Computed values

| Crystal | Symmetry | Functional | L* | CIELAB a* (+ red, − green) | b* | Metric chroma C*$_{ab}$ |
|---|---|---|---|---|---|---|
| Al$_{3}$InNb$_{12}$ | Pmmm, No. 47 | DFT-r2SCAN | 81 | 2 | 2 | 3 |
| NiHf$_{3}$ | Cmcm, No. 63 | DFT-r2SCAN | 78 | 2 | -1 | 2 |